* trigonal LiNbO₃, Auᵢ: DD-RSH-CAM (remark: the guest may have taken a host atom's site; this charge state isn't settled) nearest-neighbour Au–O distance, charge state +5 1.95 Å, nearest-neighbour Au–O distance, charge state +3 1.99 Å, nearest-neighbour Au–O distance, charge state +1 2.18 Å